Simulation summary

formula	symmetry	case	functional	remark	result
Na3GaI4	I4/mmm	neutral Ga-on-Na antisite (site 1 of 2), 32-atom cell	r²SCAN	-	average nearest-neighbor outward relaxation at the defect site 0.041 angstrom; maximum host-atom displacement 0.054 angstrom
Zr5TiZn6	Cmmm	neutral Ti antisite on the Zn site (TiZn) (next to 1 Ti, 6 Zn and 7 Zr), supercell of 36 atoms	r²SCAN	doubtful: the result may have an error that comes from the set-up or the analysis	average nearest-neighbor outward relaxation at the defect site -0.019 angstrom
La2Au2Al	P4/mbm	neutral Au-site vacancy (VAu), supercell of 30 atoms	r²SCAN	-	average nearest-neighbor outward relaxation at the defect site -0.018 angstrom; maximum host-atom displacement 0.138 angstrom
Y4SiSeS2	P2/m	neutral S-site vacancy (VS) (site 2 of 2), supercell of 32 atoms	r²SCAN	-	average nearest-neighbor outward relaxation at the defect site 0.024 angstrom; maximum host-atom displacement 0.036 angstrom
YScO3	R-3	neutral Sc-site vacancy (VSc), supercell of 40 atoms	r²SCAN	-	average nearest-neighbor outward relaxation at the defect site 0.288 angstrom; maximum host-atom displacement 0.410 angstrom
V2Mn3CoSi2	R3m	neutral vanadium antisite on the Co site, supercell of 32 atoms	r²SCAN	-	average nearest-neighbor outward relaxation at the defect site 0.009 angstrom; maximum host-atom displacement 0.032 angstrom
PtPd2In	P4/mmm	neutral Pd-on-In antisite, 32-atom cell	r²SCAN	-	average nearest-neighbor outward relaxation at the defect site -0.016 angstrom; maximum host-atom displacement 0.021 angstrom
LiZrNiIn	F-43m	neutral Ni antisite on the In site (NiIn), supercell of 32 atoms	r²SCAN	-	average nearest-neighbor outward relaxation at the defect site -0.063 angstrom; maximum host-atom displacement 0.075 angstrom
Zn6S5Se	C2	neutral S-site vacancy (VS) (site 3 of 3), supercell of 36 atoms	HSE	-	average nearest-neighbor outward relaxation at the defect site -0.112 angstrom; maximum host-atom displacement 0.608 angstrom
Ti2Ru3RhAl2	Pmm2	neutral Rh-site vacancy (VRh), supercell of 32 atoms	r²SCAN	-	average nearest-neighbor outward relaxation at the defect site -0.027 angstrom; maximum host-atom displacement 0.059 angstrom
CaCuZnAl	R3m	neutral Zn-site vacancy (VZn), supercell of 32 atoms	r²SCAN	-	average nearest-neighbor outward relaxation at the defect site -0.014 angstrom; maximum host-atom displacement 0.175 angstrom
Y5CS5	P-1	neutral Y vacancy (site 3 of 3), 33-atom cell	r²SCAN	-	average nearest-neighbor outward relaxation at the defect site 0.091 angstrom; maximum host-atom displacement 0.276 angstrom